At the r²SCAN molecular dynamics level, the recoil ejection of MoH from the surface of initially adsorbate-free Mo(110) slab with H added at an areal density of 21.5 nm⁻² (kick along the outward normal to the group MoH as a whole with ligands that it shared with its neighbours, which has 10 Mo-Mo, 3 Mo-H and 1 H-Mo bonds to the surface and whose Mo lies 1.17 Å below the highest atom, 0.84 nm² cell at 0 K) (remark: not checked against measurements) shows an outward kinetic energy left to the Mo once it has escaped (estimated after a recoil of 10.29 eV) of 0.34 eV, an outward kinetic energy left to the Mo once it has escaped (estimated after a recoil of 11.04 eV) of 1.16 eV and an outward kinetic energy left to the MoH once it has escaped (estimated after a recoil of 12.99 eV) of 2.70 eV.